r2SCAN+D3(BJ) gives C4H6N2O2Ge (No. 59) a formation enthalpy of -0.4 eV atom⁻¹. PBEsol predicts that V2Ca3O7 (No. 139) (remark: doubtful) has a formation enthalpy of -2.9 eV atom⁻¹. r²SCAN predicts that SnInCa (No. 194) has a formation enthalpy of -0.5 eV atom⁻¹. PBEsol predicts that Al2In4N3As3 (No. 156) has a formation enthalpy of 0.0 eV atom⁻¹. r²SCAN predicts that Nb2LaSi2C (No. 123) has a formation enthalpy of -0.7 eV atom⁻¹. r²SCAN gives IrMo8 (No. 139) a formation enthalpy of 0.1 eV atom⁻¹. PBEsol gives IrRu4V5 (No. 123) a formation enthalpy of -0.2 eV atom⁻¹. r²SCAN predicts that Cr3GeP (No. 63) (remark: doubtful: it includes the strain energy of another functional's geometry) has a formation enthalpy of 0.2 eV atom⁻¹.